beta-Ag2Te in P21/c, (101) surface; RPBE; WF: 4.55 eV
Ca2Pd6Sb(01-15) surface in R-3m, rhombohedral; DFT-r2SCAN; WF: 3.95 eV
Nb3Be2B2 in Immm, orthorhombic; DFT-PBEsol; bulk modulus: 232 GPa
ScPt2Cu(111) surface in P4/mmm, tetragonal; RPA, on RPBE's structures; RPA adsorption energy of H: -0.59 eV